Computed values

compound, symmetry, case, theory, remark, formation energy [eV per atom], experiment
Hg3InGa2C3, P-62m, -, DFT (PBE), doubtful: it includes the strain energy of another functional's geometry, 0.75, -
Na2MgMn3O8, R-3m, -, DFT (PBE), -, -1.87, -
CoCu3Al3, Imm2, -, MACE-MPA-0 (machine-learned potential), -, -0.20, -
Y2Sc3N5, C2/m, -, WC, doubtful: it includes the strain energy of another functional's geometry, -2.18, -
ZrSn3Se8, P-3m1, -, rVV10, -, -0.55, -
La2RuAlO6, P4/mmm, -, DFT (PBE), doubtful: it includes the strain energy of another functional's geometry, -2.55, -
RuSi2, I4/mmm, -, SevenNet-0 (machine-learned potential), doubtful: it relaxed to a cell whose proportions differ from the given one's by over 8%, -0.41, RuSi2 (phase not stated): formation enthalpy -16 kcal/mol (298 K)
α-Ga2O3, -, -, PBEsol+D3(BJ), doubtful: it includes the strain energy of another functional's geometry, -2.01, Ga2O3 (C2/m): formation enthalpy -1083.5 kJ/mol (298 K)
HfNbTi2Si4, Pmmm, -, TPSS, doubtful: it includes the strain energy of another functional's geometry, -0.51, -
La2TaPO8, Cm, -, DFT (PBE), -, -2.84, -
ordered MoS0.75Se1.25, P3m1, "P3m1 configuration, 10% heteroatomic pairs", PBE+D3(BJ), -, -0.79, -
LiAlBr4, P-4m2, -, PBE+D3(BJ), -, -1.18, -
Ta2NbSbO10, Pm, -, DFT (PBE), -, -2.40, -
Ti3V2C2N3, R3m, -, DFT-LDA, -, -1.47, -
Ni3ZnN, Pm-3m, -, DFT (PBE), -, -0.15, -
YAlN2, R-3m, -, PET-OMAD-S (machine-learned potential), -, -1.42, -
GaAl2BN4, P3m1, -, DFT-LDA, doubtful: it includes the strain energy of another functional's geometry, -0.60, -
Y3Sc4N7, R-3m, R-3m order with 14% unlike pairs, DFT (PBE), -, -1.78, -
NiCu, C2/m, -, DFT-LDA, doubtful: it includes the strain energy of another functional's geometry, 0.06, -
CO2, P6422, -, r2SCAN meta-GGA, -, -0.65, -
Hf2Ti3B2C3, Cm, -, PET-OMat-S (machine-learned potential), -, -0.65, -
MnFe2Ni, P3m1, -, DFT (PBE), doubtful, 0.05, -
PbSi5C6, P3m1, -, DFT (PBE), doubtful: it includes the strain energy of another functional's geometry, 0.17, -
TiNbCN, R3m, -, r2SCAN meta-GGA, -, -1.27, -
CuSe, P4/nmm, -, TPSS, doubtful: it includes the strain energy of another functional's geometry, -0.03, CuSe (P63/mmc): formation enthalpy -39.5 kJ/mol (298 K)
TaSSe, P-6m2, -, DFT (PBE), doubtful: it includes the strain energy of another functional's geometry, -0.91, -
MgZn5O6, Cm, -, DFT-LDA, doubtful: it includes the strain energy of another functional's geometry, -1.86, -
zinc blende Si0.5Ge0.5, F-43m, -, r2SCAN+rVV10, -, 0.02, -
Ca5Ga2As6, Pbam, -, DFT (PBEsol), doubtful: it includes the strain energy of another functional's geometry, -0.95, -
6H-SiC, P63mc, started as P63mc (form 2), DFT (PBE), -, -0.27, "formation enthalpy -65.2 kJ/mol (6H, 298 K)"
Cs2BaTiS4, P-3m1, -, DFT (PBE), -, -1.15, -
Fe3Ag3Ga2, Pmmm, -, DFT (PBE), -, 0.15, -